Computed values

Within r2SCAN+rVV10, one K atom on a free-standing trigonal-prismatic (1H) WSe2 monolayer missing two adjacent Se atoms from its upper face (at the transition state for crossing the sheet) is found to have an energy required to deform the sheet of 5.86 eV.
Within r2SCAN+rVV10, an isolated W atom on suspended defect-free single-layer 2H-MoS2, strained 6% biaxially in tension (at the transition state for crossing the sheet) is found to have an energy required to deform the sheet of 2.26 eV.
one Sc atom on free-standing monolayer 1H-WS2 with two S vacancies, one in each face and as close as they can be (at the transition state for passing through) was studied in r2SCAN+rVV10, where its energy required to deform the sheet equals 5.98 eV.
Within r2SCAN+rVV10, one sodium atom on free-standing graphene with a single carbon vacancy whose 3 rim atoms are replaced by nitrogen (at the transition state for crossing the sheet) is found to have an energy required to deform the sheet of 2.80 eV.
Within r2SCAN+rVV10, one Y atom on a free-standing trigonal-prismatic (1H) WS2 monolayer lacking one S atom in the upper face and the S atom directly beneath it (at the transition state for crossing the sheet) is found to have an energy required to deform the sheet of 7.47 eV.
Within rev-vdW-DF2, Au adatom on a free-standing 1H-TaS2 monolayer containing a single top-layer S vacancy (at the transition state for crossing the sheet) is found to have an energy required to deform the sheet of 3.90 eV.
Within r2SCAN+rVV10, single Pd atom on freestanding 1T-PtSe2 monolayer with one Se vacancy in the top Se layer (at the transition state for crossing the sheet) is found to have an energy required to deform the sheet of 2.35 eV.
one Ag atom on free-standing pristine monolayer h-BN, at 4% biaxial tension (at the transition state for crossing the sheet) was studied in r2SCAN+rVV10, where its energy required to deform the sheet equals 10.11 eV.
Within r2SCAN+rVV10, lone Ta atom on a substrate-free pristine hexagonal bilayer SiO2 membrane (at the transition state for crossing the sheet) (remark: a lower path may be missing) is found to have an energy required to deform the sheet of 0.58 eV.
Within r2SCAN+rVV10, one Rh atom on free-standing pristine hexagonal bilayer SiO2 (at the transition state for passing through) is found to have an energy required to deform the sheet of 0.17 eV.
one Li atom on defect-free freestanding single-layer 1H-MoTe2 (at the transition state for crossing the sheet) was studied in r2SCAN+rVV10, where its energy required to deform the sheet equals 1.17 eV.
Within r2SCAN+rVV10, single Mg atom on suspended h-BN monolayer with a tetravacancy centred on one N whose 6 edge atoms are substituted by O (at the transition state for crossing the sheet) (remark: the saddle is unconfirmed) is found to have an energy required to deform the sheet of 0.06 eV.
Within r2SCAN+rVV10, one Nb atom on a free-standing trigonal-prismatic (1H) MoS2 monolayer lacking one S atom in the upper face and the S atom directly beneath it (at the transition state for crossing the sheet) is found to have an energy required to deform the sheet of 4.44 eV.
Within r2SCAN+rVV10, one Zn adatom on free-standing monolayer h-BN with a Stone-Wales defect (at the transition state for crossing the sheet) (remark: the atom heals the defect) is found to have an energy required to deform the sheet of 3.99 eV.
one Ga atom on suspended single-layer 1H-MoS2 with one O substituting for S on the upper side (at the transition state for crossing the sheet) was studied in r2SCAN+rVV10, where its energy required to deform the sheet equals 7.14 eV.
Ga adatom on a free-standing 1H-MoSe2 monolayer containing a single top-layer Se vacancy (at the transition state for crossing the sheet) was studied in r2SCAN+rVV10, where its energy required to deform the sheet equals 5.14 eV.